Computed values

Within r2SCAN meta-GGA, La3Rh3Sn2Sb (Amm2) (remark: doubtful: it includes the strain energy of another functional's geometry) is found to have an alloy formation enthalpy from the P-62m parent compounds LaRhSn and LaRhSb of -20.26 meV per atom.